DFT results

r2SCAN+D3(BJ)-ATM run on Cu2 O5 Y2 in Pnma, substitutional Li on the Cu site (4-fold site), 1 in 8 finished: net magnetic moment of the simulation cell (spin only) = 1.999 Bohr magnetons, largest single-site spin moment (m_max) = 0.553 Bohr magnetons
GGA-PBEsol run on Cd4 Pb1 S3 Se2 in C2/m, substitutional Mn on the Cd site (next to 3 S and 3 Se), 1 in 12 finished: net magnetic moment of the simulation cell (spin only) = 5 Bohr magnetons, largest single-site spin moment (m_max) = 4.266 Bohr magnetons
r²SCAN run on Ca3ZnMnO6 in R-3c, Cu substituting for Zn, 1 in 4 (remark: not the ground state; doubtful) finished: net magnetic moment of the simulation cell (spin only) = 11 Bohr magnetons, largest single-site spin moment (m_max) = 2.609 Bohr magnetons
GGA-PBEsol run on HCoOCl in P63mc, Fe substituting for Co, 5.56% Fe finished: net magnetic moment of the simulation cell (spin only) = 55 Bohr magnetons, largest single-site spin moment (m_max) = 3.644 Bohr magnetons